First-principles data

Q: What does DFT-HSE06 give for Al on Zr's site next to Cl on O's site in monoclinic ZrO2 (P21/c) (charge -1, spin 1/2, on the O site with 3 Zr at a mean 2.09 Å, about C1 symmetry, nucleus: Zr with 6 O at 2.11 to 2.29 Å and 1 Cl at 2.52 Å, with the most spin) (remark: hardly checked against measurements for such a metal; much of the isotropic part may be the PAW potential's error; the isotropic part is numerically unsure by about 3 MHz; the orbital term is left out, and may be large; the isotropic part lacks core polarization)?
A: The principal ⁹¹Zr hyperfine value (smallest in size) is 35.2 MHz, the principal ⁹¹Zr hyperfine value (middle in size) is 61.2 MHz and the principal ⁹¹Zr hyperfine value (largest in size) is 76.0 MHz.